DFT results

V2MnAl (P42/mmc) | DFT (LDA) | theoretical bandgap energy: 0.00 eV
CoNiPdInSb (Pmm2), 1/1 SL | DFT-PBEsol | total magnetic moment per atom: 0.07 Bohr magnetons per atom
TiMgGa (P63/mmc) | hybrid DFT (HSE06) | ΔH_f: -0.18 eV/atom
KHSO3 (P-1) | DFT (r2SCAN) | ΔH_f: -1.54 eV/atom
Ti2Sn (P63/mmc) | SevenNet-0 (machine-learned potential) | ΔH_f: -0.39 eV/atom
Pt2B (P4/mmm) | MACE-MPA-0 (machine-learned potential) | volume: 13.1 Å³/atom
Ti4CrWAl2Ga2 (P2/m), 2/2 SL | DFT (LDA) | total magnetic moment per atom: 0.23 Bohr magnetons per atom
LiHg2InS4 (I-4) | TASK | hole effective mass (harmonic mean over directions): 0.515 m0
LaZrScSi (Amm2), 1/1 SL | PET-MAD-S 1.6 (machine-learned potential) | Voigt–Reuss–Hill shear modulus: 25.64 GPa | VRH-averaged elastic modulus E: 67.40 GPa | Γ-point frequency of the computational cell's topmost phonon branch: 226.2 1/cm | Poisson's ratio (Hill): 0.314 | longitudinal sound velocity v_l (polycrystalline): 4.324 km/s | isotropic aggregate V_S: 2.250 km/s
InGaAl2Sb4 (P222) | DFT-PBEsol | DOS near E_F (about ±0.4 eV): 0.385 states/eV per atom
BaSi2 (P6/mmm) | rSCAN | DOS near E_F (about ±0.4 eV): 0.514 states/eV per atom
BaSrIn2Sn2H2 (Pc), 2 + 2 superlattice | DFT (r2SCAN) | hole effective mass (harmonic mean over directions): 0.085 m0